Computed values

Task: estimate the DFT (PBEsol) result for the (110) surface of chalcopyrite CdSnAs2 (space group I-42d) (4.3 Å film).
Answer: VBM depth below vacuum 5.28 eV

Q: What does DFT (PBE) give for PtPdSi (space group I-4m2, No. 119)?
A: The cell parameter a is 4.084 Å, the lattice parameter c is 5.649 Å, the density is 11.62 g cm⁻³, the average nearest-neighbor distance ⟨d<sub>NN</sub>⟩ is 2.483 Å and the shortest interatomic distance is 2.483 Å.

Q: What does SevenNet-l3i5 (machine-learned potential) give for Pt<sub>2</sub>Ni<sub>2</sub>GeSi (space group P3m1, No. 156)?
A: The isotropic shear modulus μ (Hill approximation) is 34.83 GPa, the E<sub>Hill</sub> is 97.36 GPa, the c<sub>11</sub> is 254.5 GPa, the c<sub>12</sub> is 177.4 GPa, the c<sub>13</sub> is 132.1 GPa and the c<sub>33</sub> is 148.9 GPa.

Q: What does PET-OMat-S (machine-learned potential) give for NbV (space group Pm-3m, No. 221) (remark: doubtful: the cell and its end members may not have kept one structure)?
A: The alloy formation energy referenced to the Im-3m phases of vanadium and niobium is 63.69 meV/atom.

Task: estimate the PET-OMat-S+D3(BJ) (machine-learned potential) result for a neutral vacant Pd site in CsKPdBr<sub>4</sub> (space group Pmmm, No. 47) (relative to the pure elements, supercell of 28 atoms).
Answer: formation enthalpy 2.36 eV

Q: What does DFT (PBEsol) give for a substitutional Nb impurity at the Ti site in tetragonal perovskite PbTiO<sub>3</sub> (+2% biaxial strain in the (001) plane, 1/8 doping) (remark: doubtful)?
A: The total spin moment m<sub>s</sub> of the cell is 0.103 μ_B and the largest atomic spin magnetic moment is 0.009 μ_B.

Task: estimate the DFT (PBE) result for the ordered HgS<sub>0.6</sub>Te<sub>0.4</sub>(11-20) surface (space group R3m, No. 160) (film 4.4 angstroms in thickness).
Answer: surface energy 0.04 J/m2

Task: estimate the PET-OMat-S (machine-learned potential) result for RuNiSi<sub>4</sub> (space group P4/mmm, No. 123).
Answer: average volume per atom 14.3 Å³/atom